First-principles data

HSE06 hybrid DFT predicts that the point defect Al<sub>Ga</sub> in GaAuHf<sub>4</sub>N<sub>2</sub> (space group P-6m2, hexagonal) (1 in every 4 substituted) has a DOS near E<sub>F</sub> (about ±0.4 eV) of 0.264 states/eV per atom.

r2SCAN+rVV10 gives a neutral Zr vacancy in ScZr2InN (space group P4/mmm) (30-atom cell) a DOS near E<sub>F</sub> (about ±0.4 eV) of 0.532 states/eV per atom.

r2SCAN+rVV10 gives the point defect Pd<sub>Cu</sub> (site 2 of 2) in AlCu<sub>3</sub> (space group I4/mmm, tetragonal) (6.67% Pd doping) a DOS near E<sub>F</sub> (about ±0.4 eV) of 0.295 states/eV per atom.

optB86b-vdW predicts that the point defect Ge<sub>Si</sub> in Al<sub>6</sub>CoSi<sub>2</sub> (space group P-62m, hexagonal) (25% Ge doping) has a DOS near E<sub>F</sub> (about ±0.4 eV) of 0.257 states/eV per atom.

r2SCAN meta-GGA predicts that the point defect Au<sub>In</sub> (11-fold site) in In<sub>3</sub>Pt<sub>2</sub> (space group P-3m1, trigonal) (1 in every 18 substituted) has a DOS near E<sub>F</sub> (about ±0.4 eV) of 0.242 states/eV per atom.

rev-vdW-DF2 gives the point defect Co<sub>Fe</sub><sup>0</sup> in CoFeBaP<sub>2</sub> (space group I-4m2, tetragonal) (25 atoms/cell) a DOS near E<sub>F</sub> (about ±0.4 eV) of 0.643 states/eV per atom.

DFT (PBEsol) gives Ga<sub>2</sub>NiBa (space group P2<sub>1</sub>/m, monoclinic) a DOS near E<sub>F</sub> (about ±0.4 eV) of 0.591 states/eV per atom.

r2SCAN meta-GGA gives the point defect Co<sub>Fe</sub><sup>0</sup> in Pt<sub>2</sub>CoFe (space group I4/mmm, tetragonal) (32 atoms/cell) a DOS near E<sub>F</sub> (about ±0.4 eV) of 0.510 states/eV per atom, a spin polarization around the Fermi energy of -44.07 %, a total spin magnetic moment of the cell of 47.07 Bohr magnetons and a highest spin magnetic moment among all atomic sites of 3.391 Bohr magnetons.

DFT-LDA predicts that CuRuSc4 (space group P4/mmm, No. 123) has a DOS near E<sub>F</sub> (about ±0.4 eV) of 1.111 states/eV per atom.

r2SCAN meta-GGA gives Ti<sub>3</sub>HfSr<sub>4</sub>O<sub>11</sub> (space group Pm, monoclinic) a DOS near E<sub>F</sub> (about ±0.4 eV) of 0.214 states/eV per atom, a spin polarization around the Fermi energy of 46.95 %, a highest spin magnetic moment among all atomic sites of 0.471 Bohr magnetons and an energy relative to the composition-weighted average of Sr<sub>4</sub>Ti<sub>4</sub>O<sub>11</sub> and Sr<sub>4</sub>Hf<sub>4</sub>O<sub>11</sub> in their Pmm2 forms of 3.884 meV per atom.

r2SCAN meta-GGA predicts that AlIrTa (space group P-62m, hexagonal) has a DOS near E<sub>F</sub> (about ±0.4 eV) of 0.390 states/eV per atom.

DFT (PBEsol) predicts that Ni18Al4GaSi (space group I4/mmm) has a DOS near E<sub>F</sub> (about ±0.4 eV) of 0.943 states/eV per atom, a spin polarization around the Fermi energy of -20.35 %, a highest spin magnetic moment among all atomic sites of 0.216 Bohr magnetons and an energy relative to the composition-weighted average of Ni<sub>9</sub>Al<sub>2</sub>Si and Ni<sub>9</sub>Al<sub>2</sub>Ga in their P4/mmm forms of 0.338 meV per atom.

HSE06 hybrid DFT gives As substituting for Cu (site 1 of 2) in Cu3SbSe4 (space group I-42m) (1 in 12) a DOS near E<sub>F</sub> (about ±0.4 eV) of 0.233 states/eV per atom.

optB86b-vdW gives rock-salt titanium monocarbide (space group Fm-3m, cubic) a DOS near E<sub>F</sub> (about ±0.4 eV) of 0.158 states/eV per atom.

r2SCAN meta-GGA gives the point defect Ti<sub>Pt</sub> in Pt<sub>2</sub>B (space group P6<sub>3</sub>/mmc, hexagonal) (1 in every 16 substituted) a DOS near E<sub>F</sub> (about ±0.4 eV) of 0.468 states/eV per atom.

DFT (PBEsol) gives a neutral Cu-on-Ni antisite (5-fold site) in Ca2Ni3CuGa4 (space group P-4m2) (30-atom cell) a DOS near E<sub>F</sub> (about ±0.4 eV) of 0.566 states/eV per atom.